Calculated properties

Crystal	Symmetry	Case	Functional	Remark	Result
monoclinic K2S2O5	P21/m	-2.25% biaxial strain in the (001) plane	HSE06	-	lowest optical phonon at the zone centre (negative if imaginary) 43.44 cm⁻¹
orthorhombic Zr2ScN2	Immm	-	PBEsol	without LO-TO splitting	highest zone-center phonon frequency 533 cm⁻¹
tetragonal SnGa2ZnN4	I-4	-	MACE-MPA-0+D3(BJ) (machine-learned potential)	-	shear modulus (Hill average) 79.61 GPa; Young's modulus (Hill average) 204.0 GPa; elastic constant C11 213.9 GPa; elastic constant C12 128.0 GPa; elastic constant C13 126.7 GPa; elastic constant C33 209.3 GPa
rhombohedral ScGdO2	R-3m	at 12 GPa	PBEsol+SOC	-	largest spin moment on one atom 6.707 μB; largest orbital moment on one atom, in size 0.029 μB
LaSF	P4/nmm	-	SOGGA	-	formation energy -3.12 eV per atom
Ir4Ga3Ge	P4/mmm	-	r2SCAN	-	formation energy -0.28 eV per atom
MgTi2W	P4/mmm	-	N12	-	elastic Debye temperature 314.9 K
pyrite-type CdO2	-	-	PBEsol	-	volume 12.4 Å³ per atom